Computed values

According to GGA-PBEsol, Ag substituting for Cr in L12 CrPt₃ (No. 221) (1-in-8 replacement) (remark: doubtful) has a total magnetic moment per cell of 17.08 μB.
According to GGA-PBEsol, Ag₅PdAl (No. 1) has a volume per atom of 16 Å3/atom.
At the GGA-PBEsol level, a (010) slab of ZrGe (No. 63) (20.1 Å thin film) shows an electronic density of states near the Fermi level (within about 0.2 eV) of 0.519 states/eV per atom.
According to LDA, ZrMnZn3Cu (R3m) has a net magnetic moment μ of 0.3 Bohr magnetons per atom.
At the HSE06 level, La₂YLuO₄Te₂ (No. 38) shows a volume per atom of 20 Å3/atom.
According to HSE06, P substituting for Ge (site 1 of 5) in Sn₃Si₃CGe₅ (No. 8) (1-in-15 replacement) has a substitutional energy of 0.1 eV.
According to HISS+SOC, a (110)-oriented film of AuBi (about 10 Å thick, with silver in place of the outermost gold) has a computed electronic band gap of 0.0 eV.
According to HSE06, a (10-10) slab of CoAg₂Cu₃ (No. 164) (6.9 Å thin film) (remark: doubtful: the cells may be in different spin or electronic states, so their differences needn't come from the stated change) has a net magnetic moment μ of 0.3 Bohr magnetons per atom.
At the PBEsol+DMFT level, As substituting for Te (next to 2 Mo and 1 V) in V2WMoTe8 (Pmm2) (1 in 16) shows a largest local d moment surviving at long times in the paramagnet of 0.728 μB and a max. instantaneous d moment of 2.036 μB.
At the r²SCAN level, Au₈Ga₃Sn₂ (No. 12) shows a lattice parameter a of 13.85 Å, a b of 7.839 Å and a c-axis length of 5.050 Å.
According to PET-OMat-S (machine-learned potential), a (100) slab of MoMn₂B₄ (No. 71) (7.5 Å thin film) has a surface energy per unit area of 3.0 J/m².
At the HSE06 level, a neutral Pd vacancy (5-fold site) in Ba₂Pd₃Ga₄Sn (No. 21) (30-atom host supercell, chemical potentials taken from the elemental phases) (remark: doubtful: it includes the strain energy of another functional's geometry) shows a defect formation enthalpy ΔH_f of 1.8 eV.